compound & space group & theory & mean electron mass [m_e] \\
\hline
C16H14N4NiO6S4 & P-1, no. 2 & r2SCAN+rVV10 & 3.30 \\
Tl6CoCl8 & R-3m & r2SCAN+U+rVV10 & 42.00 \\